Q: What does r²SCAN+SOC give for the (10-10) surface of HfNb2C3 (P-3m1) (8.3 Å film)?
A: The surface energy σ is 3.66 J/m².

Q: What does PBEsol give for the (11-20) face of CoCu2 intermetallic (No. 187) (6.2 Å film)?
A: The surface energy σ is 2.21 J/m².

Q: What does r2SCAN give for the (010) face of scandium indium selenide Sc3In2Se6 (No. 12) (17.3 Å film)?
A: The surface energy σ is 0.74 J/m².

Q: What does PBEsol+SOC give for the (100) face of RhCo8 intermetallic (No. 139) (3.7 Å film)?
A: The surface energy σ is 2.80 J/m².

Task: estimate the LDA result for the (100) face of CuInSn intermetallic (No. 129) (6.7 Å film) (remark: doubtful: it includes the strain energy of another functional's geometry).
Answer: surface energy σ 0.81 J/m²

Task: estimate the r2SCAN result for the (100) face of ordered InGaS1.5Se1.5 (No. 5) (4.8 Å film) (remark: doubtful: it includes the strain energy of another functional's geometry).
Answer: surface energy σ 0.30 J/m²

Q: What does MEAM (force field) give for the (11-20) surface of Ca4Mg3 (R-3) (14.9 Å film)?
A: The surface energy σ is 0.57 J/m².

Q: What does HSEsol+SOC give for the (11-20) surface of MoRuGe (P-6m2) (4.2 Å film) (remark: doubtful: it includes the strain energy of another functional's geometry)?
A: The surface energy σ is 2.56 J/m².

Task: estimate the HSE06 result for the (001) face of Nb4Ru5Ir intermetallic (No. 2) (12.2 Å film) (remark: doubtful: it includes the strain energy of another functional's geometry).
Answer: surface energy σ 2.98 J/m²

Task: estimate the HSE06 result for the (100) face of ordered Cs0.6Rb0.4I (No. 12) (15.3 Å film).
Answer: surface energy σ 0.20 J/m²

Task: estimate the r²SCAN+SOC result for the (001) face of marcasite-type RuN2 (5.3 Å film).
Answer: surface energy σ 1.59 J/m²

Task: estimate the HSE03 result for the (10-10) face of rubidium potassium iodide RbK2I3 (No. 164) (13.1 Å film) (remark: doubtful: it includes the strain energy of another functional's geometry).
Answer: surface energy σ 0.26 J/m²

Q: What does r2SCAN give for the (100) surface of La4SnSe3 (I4/mmm) (6.1 Å film)?
A: The surface energy σ is 0.59 J/m².

Q: What does WC give for the (100) face of magnesium nickel silicide MgNiSi (No. 129) (9.6 Å film)?
A: The surface energy σ is 1.50 J/m².

Task: estimate the vdW-DF2 result for the (010) surface of Hg3S2Se (Cc) (12.7 Å film) (remark: doubtful: it includes the strain energy of another functional's geometry).
Answer: surface energy σ 0.30 J/m²

Q: What does WC give for the (110) face of TaMo2 intermetallic (No. 123) (4.5 Å film) (remark: doubtful: it includes the strain energy of another functional's geometry)?
A: The surface energy σ is 3.15 J/m².

Q: What does MACE-MPA-0 (machine-learned potential) give for the (110) face of Ta2AuAl intermetallic (No. 123) (4.0 Å film)?
A: The surface energy σ is 1.91 J/m².

Q: What does PET-OMat-S (machine-learned potential) give for the (101) face of CaZr4Zn5 intermetallic (No. 123) (9.9 Å film)?
A: The surface energy σ is 1.35 J/m².

Q: What does LDA give for the (10-11) surface of VMo6 (R-3m) (3.7 Å film) (remark: doubtful: it includes the strain energy of another functional's geometry)?
A: The surface energy σ is 3.59 J/m².

Q: What does r2SCAN give for the (10-10) face of scandium cobalt indium germanide Sc3CoIn3Ge2 (No. 189) (12.1 Å film)?
A: The surface energy σ is 1.00 J/m².

Q: What does PBEsol give for the (11-20) surface of Ni2Cu2Al3 (R3m) (4.0 Å film)?
A: The surface energy σ is 1.66 J/m².

Q: What does LDA give for the (001) face of SrCa2Ir intermetallic (No. 63) (4.6 Å film)?
A: The surface energy σ is 0.83 J/m².

Q: What does LDA give for the (100) face of lead mercury sulfide Pb2HgS3 (No. 12) (12.0 Å film) (remark: doubtful: it includes the strain energy of another functional's geometry)?
A: The surface energy σ is 0.38 J/m².

Task: estimate the WC result for the (11-20) surface of K6AsBi (P-6m2) (5.9 Å film) (remark: doubtful: it includes the strain energy of another functional's geometry).
Answer: surface energy σ 0.24 J/m²

Task: estimate the optB88-vdW result for the (110) surface of La3Cu (P4/mmm) (12.8 Å film) (remark: doubtful: it includes the strain energy of another functional's geometry).
Answer: surface energy σ 0.88 J/m²

Q: What does r2SCAN give for the (010) surface of MnFeGe (Pmmn) (7.5 Å film)?
A: The surface energy σ is 1.71 J/m².

Task: estimate the PBEsol result for the (010) face of ordered Zr0.5Ti0.5Si0.5Ge0.5 (No. 6) (12.9 Å film).
Answer: surface energy σ 1.85 J/m²

Q: What does HSE06 give for the (110) face of Y2AuAg3 intermetallic (No. 99) (7.8 Å film) (remark: doubtful: it includes the strain energy of another functional's geometry)?
A: The surface energy σ is 1.01 J/m².

Task: estimate the r²SCAN+SOC result for the (001) surface of CaPt4Ge2 (P42/mnm) (7.9 Å film) (remark: doubtful: it includes the strain energy of another functional's geometry).
Answer: surface energy σ 1.45 J/m²

Experimentally, Ag (Fm-3m) has a mean surface energy of 1.14 J/m² (crystal-vapor).
Task: estimate the LDA result for the (11-20) face of 4H-Ag (No. 194) (5.7 Å film) (remark: doubtful: it includes the strain energy of another functional's geometry).
Answer: surface energy σ 1.33 J/m²

Task: estimate the HSE06 result for the (10-10) face of Mg3Rh2NiIn3 intermetallic (No. 189) (6.5 Å film) (remark: doubtful: it includes the strain energy of another functional's geometry).
Answer: surface energy σ 1.30 J/m²

Task: estimate the r²SCAN+rVV10 result for the (100) face of V5Cr intermetallic (No. 65) (8.3 Å film).
Answer: surface energy σ 3.04 J/m²